{"formula": "CuPt-ordered Ga₂PAs", "xc": "vdW-DF-cx", "remark": "doubtful: it includes the strain energy of another functional's geometry", "energy per atom referenced to the P4̄m2 atomic arrangement [meV/atom]": 1.795}